Simulation summary

We ran r2SCAN+rVV10 on the etch step (*NH)2(*O)Si(OH) + HF(g) + HF(g) → (*NH)2SiF(OH) + *OH + HF(g) (HF breaking the Si-O back bond, with a second HF as the proton's relay) on amorphous Si<sub>2</sub>N<sub>2</sub>O surface with 1.7 NH<sub>2</sub>/nm², 3.4 OH/nm² and 3.4 NH/nm² (1.18 nm² slab cell, reaction at the Si with starting bonds of 1.62 and 1.66 Å to O and 1.70 and 1.73 Å to N, of which the 1.66 Å one is cleaved) (remark: its edge-sharing tetrahedra may be unusually reactive; one patch of a glass that a learned potential made; one site of one small amorphous model; the surface is metastable, as it has a lower form) and found that its equilibrium length of the product's new Si-F bond is 1.60 angstrom and its equilibrium length of the product's new O-H bond is 0.97 angstrom.

We ran r2SCAN+rVV10 on the etch step (*Si)2SiCl2 + F(g) → (*Si)SiCl2F + *Si• (F• breaking the Si-Si back bond; once the site has reacted with 1 Cl2) on Si(111), with one Cl on each top Si atom (1.15 nm² cell) (remark: an adsorbed atom starts beneath the surface; includes the strain of a crowded layer; its electronic state is in doubt; other bonds change too) and found that its d_Si-F (new bond, product) is 1.59 angstrom.

We ran r2SCAN+rVV10 on the etch step (*O)2SiF2 + HF(g) + NH3(g) → (*O)SiF3 + *OH + NH3(g) (HF breaking the Si-O back bond, with NH3 as the proton's relay; once the site has reacted with 2 HF) on bare (0001) surface of α-quartz SiO<sub>2</sub>, capped by siloxane (Si–O–Si) bridges (1.44 nm² surface cell) and found that its equilibrium length of the product's new Si-F bond is 1.56 angstrom and its equilibrium length of the product's new O-H bond is 0.97 angstrom.